Simulation summary

Task: estimate the ωB97X-D3(BJ) result for gaseous WF5⁺ (singlet, cation of: tungsten pentafluoride).
Answer: zero-point energy 0.349 eV, harmonic frequency of the softest vibrational mode 111 cm-1 and highest harmonic vibrational frequency 842 cm-1

Task: estimate the ωB97X-D3(BJ) result for gaseous WOF2⁺ (doublet, cation of: difluorooxotungsten).
Answer: zero-point energy 0.208 eV

Task: estimate the ωB97X-D3(BJ) result for gaseous SiF3(OAc)⁻ (doublet, anion of: (acetato)trifluorosilane).
Answer: zero-point energy 1.639 eV

Q: What does ωB97X-D3(BJ) give for gaseous AgBr (name: silver monobromide)?
A: The zero-point energy is 0.016 eV and the harmonic frequency ω_e is 252 cm-1.

Q: What does ωB97X-D3(BJ) give for gaseous NbF5(C2H4)⁻ (doublet, anion of: (ethylene)pentafluoroniobium)?
A: The zero-point energy is 1.742 eV.

Q: What does ωB97X-D3(BJ) give for gaseous Al(iBu)3 (name: triisobutylaluminium (TIBA))?
A: The zero-point energy is 9.966 eV.

Task: estimate the ωB97X-D3(BJ) result for gaseous Rh(hfac)(C2H4)⁺ (doublet, cation of: (ethylene)(hexafluoroacetylacetonato)rhodium).
Answer: zero-point energy 3.363 eV

Task: estimate the ωB97X-D3(BJ) result for gaseous Rh(acac)2 (name: bis(acetylacetonato)rhodium).
Answer: zero-point energy 6.218 eV

Q: What does ωB97X-D3(BJ) give for gaseous Ge(O)Me⁻ (singlet, anion of: methyloxogermanium)?
A: The zero-point energy is 0.998 eV, the harmonic frequency of the softest vibrational mode is 49 cm-1 and the highest harmonic vibrational frequency is 3110 cm-1.

Q: What does ωB97X-D3(BJ) give for gaseous c-C5F8 (name: octafluorocyclopentene)?
A: The zero-point energy is 1.490 eV.

Task: estimate the ωB97X-D3(BJ) result for gaseous Ir(O)H⁺ (quartet, cation of: hydridooxoiridium).
Answer: zero-point energy 0.253 eV

Q: What does ωB97X-D3(BJ) give for gaseous PhCOOH⁻ (doublet, anion of: benzoic acid)?
A: The zero-point energy is 3.063 eV.

Task: estimate the ωB97X-D3(BJ) result for gaseous SiFClBr2⁺ (doublet, cation of: dibromochlorofluorosilane).
Answer: zero-point energy 0.206 eV, harmonic frequency of the softest vibrational mode 109 cm-1 and highest harmonic vibrational frequency 1018 cm-1

Q: What does ωB97X-D3(BJ) give for gaseous [(InBr3)2]⁻ (doublet, anion of: indium tribromide dimer)?
A: The zero-point energy is 0.130 eV, the harmonic frequency of the softest vibrational mode is 3 cm-1 and the highest harmonic vibrational frequency is 272 cm-1.

Task: estimate the ωB97X-D3(BJ) result for gaseous SF2 (name: sulfur difluoride).
Answer: zero-point energy 0.128 eV

Task: estimate the ωB97X-D3(BJ) result for gaseous SiCl2(C2H4)⁺ (doublet, cation of: dichloro(ethylene)silicon).
Answer: zero-point energy 1.563 eV

Q: What does ωB97X-D3(BJ) give for gaseous FeO2⁻ (sextet, anion of: iron dioxide) (remark: a ground state's spin is unsure)?
A: The zero-point energy is 0.113 eV.

Q: What does ωB97X-D3(BJ) give for gaseous NiPr2⁻ (singlet, anion of: diisopropylaminyl radical)?
A: The zero-point energy is 5.147 eV.

Task: estimate the ωB97X-D3(BJ) result for gaseous BCl(AsH3)⁻ (doublet, rearranged, anion of: (arsine)chloroboron).
Answer: zero-point energy 0.747 eV, harmonic frequency of the softest vibrational mode 96 cm-1 and highest harmonic vibrational frequency 2530 cm-1

Q: What does ωB97X-D3(BJ) give for gaseous Si(NMe2)2(OiPr)⁺ (singlet, cation of: bis(dimethylamido)(isopropoxo)silicon)?
A: The zero-point energy is 7.327 eV.

Q: What does ωB97X-D3(BJ) give for gaseous ZrCpF3⁺ (doublet, cation of: (cyclopentadienyl)trifluorozirconium)?
A: The zero-point energy is 2.399 eV.

Q: What does ωB97X-D3(BJ) give for gaseous SiHBr2I⁺ (doublet, cation of: dibromoiodosilane)?
A: The zero-point energy is 0.333 eV, the harmonic frequency of the softest vibrational mode is 85 cm-1 and the highest harmonic vibrational frequency is 2359 cm-1.

Task: estimate the ωB97X-D3(BJ) result for gaseous TaOCl3⁻ (doublet, anion of: trichlorooxotantalum).
Answer: zero-point energy 0.161 eV, harmonic frequency of the softest vibrational mode 67 cm-1 and highest harmonic vibrational frequency 982 cm-1

Q: What does ωB97X-D3(BJ) give for gaseous MeNO2 (name: nitromethane)?
A: The zero-point energy is 1.377 eV, the harmonic frequency of the softest vibrational mode is 48 cm-1 and the highest harmonic vibrational frequency is 3235 cm-1.

Task: estimate the ωB97X-D3(BJ) result for gaseous c-C6H12⁺ (doublet, cation of: cyclohexane).
Answer: zero-point energy 4.454 eV

Task: estimate the ωB97X-D3(BJ) result for gaseous RuMeF⁺ (quartet, cation of: fluoro(methyl)ruthenium).
Answer: zero-point energy 1.000 eV, harmonic frequency of the softest vibrational mode 67 cm-1 and highest harmonic vibrational frequency 3172 cm-1

Q: What does ωB97X-D3(BJ) give for gaseous Si(O)MeCl (name: chloro(methyl)oxosilicon)?
A: The zero-point energy is 1.157 eV, the harmonic frequency of the softest vibrational mode is 99 cm-1 and the highest harmonic vibrational frequency is 3185 cm-1.

Q: What does ωB97X-D3(BJ) give for gaseous AlMe(tBu)⁺ (singlet, cation of: (tert-butyl)(methyl)aluminium)?
A: The zero-point energy is 4.277 eV.

Q: What does ωB97X-D3(BJ) give for gaseous SeOBr2⁻ (doublet, anion of: dibromooxoselenium)?
A: The zero-point energy is 0.104 eV.

Task: estimate the ωB97X-D3(BJ) result for gaseous TiCp(OMe) (name: (cyclopentadienyl)(methoxo)titanium).
Answer: zero-point energy 3.418 eV

Task: estimate the ωB97X-D3(BJ) result for gaseous ReO3F⁺ (doublet, cation of: fluorotrioxorhenium).
Answer: zero-point energy 0.310 eV, harmonic frequency of the softest vibrational mode 193 cm-1 and highest harmonic vibrational frequency 1134 cm-1

Q: What does ωB97X-D3(BJ) give for gaseous InMe2(NEtMe)⁺ (doublet, cation of: (ethylmethylamido)dimethylindium)?
A: The zero-point energy is 4.917 eV.